DFT results

GeSi7 (space group Pm), P substituting for Si (site 1 of 7), 1 in 28 / LAK (remark: doubtful: it includes the strain energy of another functional's geometry) / energy of substitution 0.61 eV
Bi4Sb4Se5STe6 (space group Pm) / PBE+D3(BJ) / cell volume per atom 29.5 Å³ per atom
Al3Ga2InN6 (space group P1) / DFT-r2SCAN / lattice constant a 3.191 Å / b-axis lattice constant 5.193 Å / unit-cell edge length c 8.498 Å / mass density 5.034 g/cc / ⟨dNN⟩ 1.913 Å / average distance between In and its 4 nearest neighbours 2.118 Å
MoWSi4, film, in (100) orientation,, approximately 8 Å in thickness, {001}-oriented in the parent tetragonal frame, aluminum in place of the outermost silicon / DFT-PBEsol / near-Fermi-level density of states (DOS, window half-width ≈ 0.2 eV) 0.767 states/eV per atom